Computed values

When Ba₂Sc₂Se₅ (space group Pnna, No. 52) is calculated with r²SCAN, the calculated least direct gap is 1.91 eV.

We ran r2SCANh on MnFeO₃ (space group Cc, No. 9) and found that its calculated least direct gap is 2.07 eV, its density is 5.26 g/cm³ and its energy above competing phases is 25 meV/atom. As measured, MnFeO3 (bixbyite, Ia-3) has a density of 4.945 g/cm³.

When BiPO₄ (space group Cmcm, No. 63) is calculated with HSE06, the calculated least direct gap is 3.64 eV and the calculated band gap with spin-orbit coupling is 2.88 eV. As measured, BiPO4 (phase not stated) has a band gap of 3.7 eV.

We ran r2SCANh on Cr₃O₅ (space group C2/c, No. 15) and found that its calculated least direct gap is 0.94 eV and its density is 5.03 g/cm³.